DFT results

Q: What does HSE06 on r2SCAN geometries give for an O atom (bonded to 3 In and 1 Ga at 1.90 to 2.41 Å) in amorphous 10:1:1 indium-gallium-zinc oxide (non-defective cell, melt-quench realization 6) (remark: such values missed their lab check; a learned potential made the glass; the sign means little, as η is near 1)?
A: The C_Q(¹⁷O) is 2.43 MHz.

Q: What does r2SCAN+rVV10 with HSE06 band edges give for Bi on the Zn site (Bi_Zn) in zinc-blende ZnTe (atoms exchanged with reservoirs of the pure elements) (remark: not checked against measurements)?
A: The formation energy for EF in the middle of the band gap is 2.30 eV and the q minimizing the formation energy E_f(q) at EF = Eg/2 above the VBM is 1 e.

Task: estimate the r2SCAN result for vacancy-assisted Cd migration in zirconium nitride ZrN (Fm-3m) (substituting for Zr, as a complex with a vacant Zr site).
Answer: net atomic charge of Cd from Bader analysis, lowest-energy state 1.04 e, Cd magnetic moment in the lowest-energy configuration 0 μB, defect relaxation volume in the ground state -1.0 Å3 and d_min(Cd-N) in the lowest-energy configuration 2.29 Å

Q: What does r2SCAN give for an ordered alloy with Se substituting for 1 of 8 As atoms in gallium arsenide GaAs (F-43m) (charge-neutral Ga₈As₇Se cell with F-43m symmetry, under [111] uniaxial tensile stress, remaining stresses zero)?
A: The strain perpendicular to both the pulling direction and [1-10] at 1% axial extension is -0.3 %, the strain perpendicular to both the pulling direction and [1-10] at 2.5% axial extension is -0.6 %, the strain perpendicular to both the pulling direction and [1-10] at 5% axial extension is -1.1 %, the strain perpendicular to both the pulling direction and [1-10] at 7.5% axial extension is -1.5 %, the strain perpendicular to both the pulling direction and [1-10] at 10% axial extension is -1.8 % and the strain perpendicular to both the pulling direction and [1-10] at 12.5% axial extension is -2.0 %.

Q: What does r2SCAN give for an O atom (bonded to 1 In and 2 Ga; 2.92 Å from the defect) at an O vacancy holding one H (charge -1; as H on metal; the missing O was bonded to 1 In and 2 Ga; nearest metals Ga at 1.6 Å, In at 1.7 Å, Ga at 2.1 Å, Ga at 3.2 Å and Ga at 3.8 Å) in amorphous In-Ga-O with In:Ga = 1:2 (remark: such values missed their lab check; a learned potential made the glass; metals trap two of the electrons, and in HSE06 such forms are almost never as stable as charge +1)?
A: The C_Q(¹⁷O) is -3.60 MHz and the EFG asymmetry parameter η is 0.65.

Q: What does PBEsol ΔSCF on r2SCAN+rVV10 geometries give for a surface O atom (bonded to H and Al, and to Ga of the adsorbate; donating 2 H bonds to O; 0.2 Å above the adsorbate-free surface's top heavy atom) beside intact adsorbed GaBr3 on hydroxylated (0001) surface of α-Al₂O₃ with a bridging OH density of 15.3 nm⁻² (coverage 0.73 × 10¹⁴ cm⁻²) (remark: its lab check passed, but had no case like this)?
A: The O 1s BE (vs. E_vac of the adsorbate-free surface, one-point calibration to experiment) is 536.51 eV and the ΔEB(O 1s) relative to the substrate line is 2.17 eV.

Task: estimate the HSE06-D3//r2SCAN+rVV10 result for CF/Si(111):H, with each top-layer Si bonded to a single H (coverage 0.87 per nm², reacted: CHF (with H from the surface, on Si)) (remark: not checked against measurements).
Answer: reactive adsorption energy relative to the gas-phase molecule (negative = exothermic) -3.38 eV

Task: estimate the HSE06 result for a-In-Nb-O (In:Nb = 5:1) containing an H_i defect (mean across sites) (remark: a learned potential made the glass; probably too shallow; leaves out levels buried in the valence band, so may be too shallow).
Answer: EKS − E_CBM for the occupied H level, q = -1 -2.38 eV